{"formula": "amorphous HfO2 with a surface OH density of 6.7 nm⁻²", "case": "surface O atom (bonded to H and Hf, and to Hf of the adsorbate; donating an H bond to O; 2.7 Å below the adsorbate-free surface's top heavy atom) beside the adsorbed product of the step O-H* + O-HfCl3* → (O)2HfCl2* + HCl (earlier: HfCl4 binds at O-H and loses Cl as HCl), coverage = 0.84/nm2", "xc": "PBEsol ΔSCF on r2SCAN+rVV10 geometries", "remark": "its lab check passed, but had no case like this; one small patch, and a learned potential made the glass; the product may have lower forms", "core-level O 1s binding energy (from the vacuum level of the adsorbate-free surface, calibrated to one measured line) [eV]": 535.57, "core-level O 1s binding-energy shift (relative to the substrate's own line) [eV]": 1.06}